When Ni(111) deposited on FeNi3(111) is calculated with r²SCAN+rVV10, the work of separation is 5.02 J/m2, the minimum interfacial distance is 2.45 Å and the work function of Ni minus that of FeNi3 is -0.236 eV.
When K2O(111) deposited on TiO2(100) (P42/mnm), lattice match 2 is calculated with r²SCAN+rVV10, the work of separation is 0.552 J/m2, the minimum interfacial distance is 2.62 Å and the interface dipole potential step ΔV is -3.34 eV.
We ran r²SCAN+rVV10 on Cu(100) deposited on Cu3TaS4(100), lattice match 2 (remark: this method failed a lab check: work of separation) and found that its work of separation is 1.01 J/m2.
We ran r²SCAN+rVV10 on CaSnF6(01-12) deposited on Xe(110), lattice match 3 and found that its work of separation is 0.173 J/m2, its minimum interfacial distance is 3.31 Å and its interface dipole potential step ΔV is 0.478 eV.